Simulation summary

Q: What does hybrid DFT (HSE06) give for BaLa (P-6m2) (remark: without LO-TO splitting)?
A: The highest zone-center phonon frequency is 88 cm-1.

Task: estimate the hybrid DFT (HSE06) result for CaBe2P2 (P-3m1).
Answer: computed smallest direct gap 2.207 eV

Q: What does PBEsol+DMFT give for Cs2CoS2F (P-3m1)?
A: The largest lasting moment of a d shell in the paramagnet is 0.035 μB and the largest instantaneous moment of a d shell is 1.320 μB.

Task: estimate the r²SCAN+D3(BJ) result for FrRbK2OI2 (I4mm) (remark: doubtful).
Answer: hole mass (harmonic mean over directions) 2.033 m_e

Q: What does DFT (PBEsol) give for InAl3N3P (Pm) ((001)-plane biaxial strain: -1.5%)?
A: The energy relative to the unstrained cell is 5.571 meV/atom and the mean in-plane stress, positive in tension is -4.259 GPa.

Q: What does hybrid DFT (HSE06) give for Cs3AgTe (P6_3/m) (ε_[0001] = -0.5%, uniaxial) (remark: doubtful)?
A: The density of states within about 0.2 eV of the Fermi level is 0.301 states/eV per atom.

Task: estimate the DFT (PBEsol) result for TaTiN2 (Pmma).
Answer: density 10.50 g/cm³, mean distance to the nearest neighbour 2.171 Å, lattice constant a 5.570 Å, lattice constant b 2.897 Å, lattice constant c 5.032 Å and mean distance from the Ti site to its 6 nearest neighbours 2.170 Å

Q: What does SevenNet-l3i5 (machine-learned potential) give for CaRhNiSi2 (I-4m2) (ε_[110] = -1.2%, uniaxial)?
A: The volume is 16.2 Å³/atom.